When Ti$_3$HfP$_5$ (space group Cm) is calculated with r²SCAN, the mean Ti–neighbor distance (6 nearest neighbors) is 2.503 Å and the mean Hf–neighbor distance (6 nearest neighbors) is 2.554 Å.